Computed values

monoclinic Ba1 O9 Te4 (C2/c) / LDA (remark: of the electrons alone, at long wavelengths) / optical refractive index 2.19 / refractive index anisotropy (Δn) 0.170